Calculated properties

When Li2TaSbO6 in P2/c is calculated with r2SCAN, the clamped-ion dielectric permittivity ε(∞) is 3.83, the wavenumber of the lowest optical phonon at the Γ point is 45 cm^-1, the maximum zone-center phonon frequency with LO-TO splitting is 837 cm^-1, the lowest polar phonon frequency is 77 cm^-1 and the Δn(0) is 1.95.
We ran r2SCAN on LiAlF4 (lithium aluminum fluoride) in C2/m and found that its clamped-ion dielectric permittivity ε(∞) is 1.58, its wavenumber of the lowest optical phonon at the Γ point is 21 cm^-1 and its maximum zone-center phonon frequency with LO-TO splitting is 862 cm^-1.
We ran HSE06 on LiSr3NbO6 (lithium strontium niobium oxide) in R-3c and found that its clamped-ion dielectric permittivity ε(∞) is 3.63, its wavenumber of the lowest optical phonon at the Γ point is 65 cm^-1 and its maximum zone-center phonon frequency with LO-TO splitting is 744 cm^-1.
We ran r2SCAN on CaSnP2Se6 in P2_1 and found that its clamped-ion dielectric permittivity ε(∞) is 7.78, its wavenumber of the lowest optical phonon at the Γ point is 36 cm^-1 and its maximum zone-center phonon frequency with LO-TO splitting is 478 cm^-1.
When RbScCl2F2 in P4/mmm is calculated with r2SCAN, the clamped-ion dielectric permittivity ε(∞) is 2.54, the lowest optical phonon frequency is 62 cm^-1, the maximum zone-center phonon frequency with LO-TO splitting is 530 cm^-1, the maximum principal refractive index n_max is 1.68 and the maximum principal value of the scandium Born effective charge tensor is 4.04 e.
We ran r2SCAN on NaTaO3 in R3c and found that its clamped-ion dielectric permittivity ε(∞) is 4.63.
We ran r2SCAN on Bi2(IO3)3(IO4) in P212121 and found that its clamped-ion dielectric permittivity ε(∞) is 4.50, its wavenumber of the lowest optical phonon at the Γ point is 29 cm^-1, its maximum zone-center phonon frequency with LO-TO splitting is 818 cm^-1 and its mean infrared-active phonon frequency is 71 cm^-1.
We ran r2SCAN on BaZrN2 in P4/nmm and found that its clamped-ion dielectric permittivity ε(∞) is 6.81.
We ran r2SCAN on SrTh2N2F4 in I4/mmm and found that its clamped-ion dielectric permittivity ε(∞) is 3.91.
We ran r2SCAN on half-Heusler TiRhSb in F-43m and found that its clamped-ion dielectric permittivity ε(∞) is 17.30, its wavenumber of the lowest optical phonon at the Γ point is 207 cm^-1, its maximum zone-center phonon frequency with LO-TO splitting is 279 cm^-1 and its mean infrared-active phonon frequency is 228 cm^-1.
We ran HSE06 on LiSCN in R3m and found that its clamped-ion dielectric permittivity ε(∞) is 3.00, its wavenumber of the lowest optical phonon at the Γ point is -113 cm^-1 and its maximum zone-center phonon frequency with LO-TO splitting is 2196 cm^-1.
When NaGaBr4 (sodium gallium bromide) in I4_1/a is calculated with r2SCAN, the clamped-ion dielectric permittivity ε(∞) is 3.23.
When delafossite YCuO2 in R-3m is calculated with r2SCAN, the clamped-ion dielectric permittivity ε(∞) is 4.63, the wavenumber of the lowest optical phonon at the Γ point is 127 cm^-1 and the maximum zone-center phonon frequency with LO-TO splitting is 726 cm^-1.
We ran r2SCAN on TlAuZrTe3 in Cmc21 and found that its clamped-ion dielectric permittivity ε(∞) is 14.30, its lowest optical phonon frequency is 19 cm^-1, its maximum zone-center phonon frequency with LO-TO splitting is 209 cm^-1, its mean Born dynamical charge on Tl is 2.54 e and its maximum principal refractive index n_max is 4.08.
When MoO3·H2O in Cc is calculated with r2SCAN, the clamped-ion dielectric permittivity ε(∞) is 4.10.
When GeCl3 in R-3 is calculated with r2SCAN, the clamped-ion dielectric permittivity ε(∞) is 2.72.
When YP5O14 in C2/c is calculated with r2SCAN, the clamped-ion dielectric permittivity ε(∞) is 2.56, the wavenumber of the lowest optical phonon at the Γ point is 54 cm^-1 and the maximum zone-center phonon frequency with LO-TO splitting is 1401 cm^-1.
When zircon-type ScPO4 in I41/amd is calculated with r2SCAN, the clamped-ion dielectric permittivity ε(∞) is 3.55, the wavenumber of the lowest optical phonon at the Γ point is 125 cm^-1 and the maximum zone-center phonon frequency with LO-TO splitting is 1203 cm^-1.
We ran r2SCAN on Ba3Sc2O6 in I4/mmm and found that its clamped-ion dielectric permittivity ε(∞) is 3.99, its wavenumber of the lowest optical phonon at the Γ point is 68 cm^-1, its maximum zone-center phonon frequency with LO-TO splitting is 680 cm^-1 and its mean infrared-active phonon frequency is 161 cm^-1.
We ran r2SCAN on BaCaNCl in R3m and found that its clamped-ion dielectric permittivity ε(∞) is 4.80.
When 3R-ZrCl2 in R3m is calculated with r2SCAN, the clamped-ion dielectric permittivity ε(∞) is 8.68.
When Na3NbO4 in P1 is calculated with r2SCAN, the clamped-ion dielectric permittivity ε(∞) is 3.02, the lowest optical phonon frequency is 80 cm^-1, the maximum zone-center phonon frequency with LO-TO splitting is 805 cm^-1 and the inverse effective dielectric constant (1/ε_∞ − 1/ε_0) is 0.233.
When Ba2CaI3Cl3 in P31m is calculated with r2SCAN, the clamped-ion dielectric permittivity ε(∞) is 3.65.
When CsCaTaO4 in P4/nmm is calculated with r2SCAN, the clamped-ion dielectric permittivity ε(∞) is 3.89, the wavenumber of the lowest optical phonon at the Γ point is -77 cm^-1 and the maximum zone-center phonon frequency with LO-TO splitting is 780 cm^-1.
When Na3LiBe2F8 in C2/c is calculated with PBEsol, the clamped-ion dielectric permittivity ε(∞) is 1.92, the wavenumber of the lowest optical phonon at the Γ point is 56 cm^-1, the maximum zone-center phonon frequency with LO-TO splitting is 958 cm^-1 and the inverse effective dielectric constant (1/ε_∞ − 1/ε_0) is 0.412.
We ran r2SCAN on ThTi2O6 in C2/c and found that its clamped-ion dielectric permittivity ε(∞) is 5.24, its wavenumber of the lowest optical phonon at the Γ point is 76 cm^-1 and its maximum zone-center phonon frequency with LO-TO splitting is 814 cm^-1.
When LiNO3 in R-3c is calculated with r2SCAN, the clamped-ion dielectric permittivity ε(∞) is 2.56, the lowest optical phonon frequency is 137 cm^-1, the maximum zone-center phonon frequency with LO-TO splitting is 1501 cm^-1 and the inverse effective dielectric constant (1/ε_∞ − 1/ε_0) is 0.244.
We ran r2SCAN on SrBiO3 (strontium bismuth oxide) in R3 and found that its clamped-ion dielectric permittivity ε(∞) is 7.06, its wavenumber of the lowest optical phonon at the Γ point is 90 cm^-1, its maximum zone-center phonon frequency with LO-TO splitting is 545 cm^-1 and its mean infrared-active phonon frequency is 145 cm^-1.
When BaHSeI in P6_3mc is calculated with r2SCAN, the clamped-ion dielectric permittivity ε(∞) is 3.48.
We ran r2SCAN on CdBrF in P4/nmm and found that its clamped-ion dielectric permittivity ε(∞) is 4.09.
When AgGa2O4H in R-3m is calculated with r2SCAN, the clamped-ion dielectric permittivity ε(∞) is 4.61.
When Li2LaO2(OH) in P2_1/m is calculated with HSE06, the clamped-ion dielectric permittivity ε(∞) is 2.97, the wavenumber of the lowest optical phonon at the Γ point is 91 cm^-1 and the maximum zone-center phonon frequency with LO-TO splitting is 3858 cm^-1.